Computed values

At the DFT-r2SCAN level, Ti2FeAl3 in P63/mmc shows a formation energy from the elements of -0.37 eV atom⁻¹.
According to r²SCAN+rVV10, trigonal PuNpKCl6 in P-31c has a formation energy from the elements of -2.35 eV atom⁻¹.
According to DFT-r2SCAN, monoclinic Pu4Al4O11 in Pm has a formation energy from the elements of -3.27 eV atom⁻¹.
At the r²SCAN+rVV10 level, orthorhombic IrLa4Te3 in Cmmm shows a formation energy from the elements of -1.56 eV atom⁻¹.
According to DFT-r2SCAN, cubic InHg2Eu in Fm-3m has a formation energy from the elements of -0.50 eV atom⁻¹.
At the DFT-r2SCAN level, hexagonal ZnPtSr in P-6m2 shows a formation energy from the elements of -0.77 eV atom⁻¹.
At the DFT-r2SCAN level, monoclinic ZnNa3B5O10 in P21/c shows a formation energy from the elements of -2.42 eV atom⁻¹.
At the r²SCAN+rVV10 level, triclinic C12H10CuN2O8 in P-1 shows a formation energy from the elements of -0.54 eV atom⁻¹.
At the DFT-r2SCAN level, orthorhombic GaPd2Ca2 in Immm shows a formation energy from the elements of -0.78 eV atom⁻¹.
At the DFT-r2SCAN level, monoclinic In5Rh2 in C2/m shows a formation energy from the elements of -0.36 eV atom⁻¹.
According to r²SCAN+U, monoclinic V4CrFeO12 in C2 has a formation energy from the elements of -2.25 eV atom⁻¹.
At the DFT-r2SCAN level, monoclinic Pd8MnTa2 in C2/m shows a formation energy from the elements of -0.40 eV atom⁻¹.
According to r²SCAN+rVV10, monoclinic UTl5Te4 in C2/m has a formation energy from the elements of -0.51 eV atom⁻¹.
According to r²SCAN+U, monoclinic CoY2GeO6 in P21/c has a formation energy from the elements of -2.86 eV atom⁻¹.
At the r²SCAN+rVV10 level, monoclinic TmTbTl2S4 in P2/m shows a formation energy from the elements of -1.74 eV atom⁻¹.
At the DFT-r2SCAN level, tetragonal Ca4Sr5 in I4/mmm shows a formation energy from the elements of 0.02 eV atom⁻¹.